| Formula | System | Functional | Remark | Energy of the transition state less that on the clean surface, both relative to the gas [eV] |
|---|---|---|---|---|
| reaction Ru(CH2CHCHCH2)(PhEt)* → Ru(CH2CHCHCH)(PhEt)* + H* on Ru(0001) precovered with 1.3 PhEt per nm² | 1.59 nm² cell, PhEt: ethylbenzene | rev-vdW-DF2 | this method missed its lab check on clean surfaces' barriers | 0.77 |
| HCOOH* → HCOO* + H* on Mo(321) already carrying 5.4 × 10¹⁴ I adatoms/cm² | slab area 1.11 × 10⁻¹⁴ cm² per cell | RPBE//rev-vdW-DF2 | - | 0.84 |
| reaction Ir(EtCp)(cod)* → Ir(cyclo[CCH2CH2CHCHCH2CH2CH])(EtCp)* + H* on Ir(211) precovered with 7.7 O per nm² | 1.82 nm² cell, cod: 1,5-cyclooctadiene | r2SCAN+rVV10//rev-vdW-DF2 | the same calculation in rev-vdW-DF2 missed its lab check on clean surfaces' barriers; the barrier may be too high, as the path starts above the reactants' lowest state; the clean surface was searched harder than the layer; it binds differently on the clean surface | 4.03 |
| RhCl3* → RhCl2* + Cl* on Rh(111) already carrying 23.8 × 10¹⁴ B adatoms/cm² | slab area 1.01 × 10⁻¹⁴ cm² per cell | rev-vdW-DF2 | this method missed its lab check on clean surfaces' barriers; the layer has a lower arrangement that the search missed; the saddle has no imaginary mode on a rigid slab; the surface itself rearranges; counts from the reactant's rearranged layer; the saddle is mainly another motion than the bond's breaking; the clean surface's value is doubtful | -1.10 |